With r2SCAN meta-GGA, we obtain for Sc incorporated on the Zr sublattice complexed with Sc incorporated on the Zr sublattice in m-ZrO2 (charge 0, atom: Sc with 7 O at 2.08 to 2.31 Å, part of the defect) a Bader charge of Sc (ground state) of 2.11 e.